DFT results

Sr₂Sn (space group Fm3̄m)
functional: DFT-r2SCAN
crystallographic density D_x: 3.801 g cm⁻³
⟨d_NN⟩: 3.468 Å
unit-cell parameter a: 8.009 Å
average of the 8 shortest interatomic distances from the Sn site: 3.468 Å
measured: Sr2Sn (NiSiTi type, Pnma): density = 4.29 g/cm³ (X-ray diffraction)